G0W0@ωB97X-D3(BJ)//ωB97X-D3(BJ) predicts that gaseous Co(C2Me2)(CO)(NO) (name: (2-butyne)(carbonyl)(nitrosyl)cobalt) (remark: not checked against measurements; spin-contaminated) has a binding energy of occupied level 31 counted down from the HOMO, degenerate levels counted once of 22.3 eV, a binding energy of occupied level 32 counted down from the HOMO, degenerate levels counted once of 23.9 eV, a binding energy of occupied level 33 counted down from the HOMO, degenerate levels counted once of 25.3 eV, a binding energy of occupied level 34 counted down from the HOMO, degenerate levels counted once of 34.9 eV and a binding energy of occupied level 35 counted down from the HOMO, degenerate levels counted once of 35.9 eV.